Simulation summary

At the BEEF-vdW level, a lead-for-platinum substitution (Pb_Pt) in Pd2PtRu3Si3 [Pm] (1 of 4 replaced) (remark: doubtful: it includes the strain energy of another functional's geometry) shows a substitution energy of 3.53 eV.